Computed values

r2SCAN+U predicts that La2Ti4O11 (space group Cmmm) has a net magnetic moment of 0.00 μB per atom.
r²SCAN gives CaAu2Ga (space group Cmcm) a bulk modulus of 82 GPa.
PBE gives tetragonal TaCrCo<sub>2</sub>As<sub>2</sub> (space group I-42d, no. 122) a largest atomic moment of 2.80 μB, a magnetisation of 0.39 T, a size of the spin polarisation at Fermi level of 100 % and a lead of parallel spins over the best other order of 73 meV per magnetic atom.
r2SCAN+rVV10 gives triclinic RbGaGe<sub>2</sub>S<sub>6</sub> (space group P1, no. 1) a volume of 23.9 Å³ per atom.
r2SCAN+rVV10 predicts that monoclinic NbVO<sub>3</sub>(OH) (space group Cc, no. 9) has a formation energy of -2.40 eV per atom.
r²SCAN gives orthorhombic Gd<sub>2</sub>CuO<sub>4</sub> (gadolinium cuprate) (space group Cmce, no. 64) a theoretical band gap of 0.51 eV. In experiments on Gd2CuO4 (I4/mmm), the optical gap is 1.36 eV.
PBE gives monoclinic LaWBO<sub>6</sub> (space group P2<sub>1</sub>, no. 4) a formation energy of -2.69 eV per atom.
r²SCAN predicts that rhombohedral AgTaO<sub>3</sub> (silver tantalate) (space group R-3c, no. 167) has a density of 9.23 g/cm³, an energy above competing phases of -1 meV/atom and a cohesive energy of 6.10 eV/atom. In experiments on AgTaO3 (perovskite type), the density is 9.244 g/cm³ (X-ray cell volume).